DFT results

PBEsol run on Si: silicon with 2 B, 1 F and 1 H added, and 1 Si removed, in charge state −1, structure e5d2c8 finished: energy relative to the initial configuration = -0.93 eV